Computed values

crystal; symmetry; theory; remark; heat of formation [eV/atom]
TiRu2VN4; P3m1; PET-OMat-S (machine-learned potential); -; -0.37
NbTlAg2O4; I-42m; r²SCAN; doubtful: it relaxed to a cell whose proportions differ from the given one's by over 8%; -1.49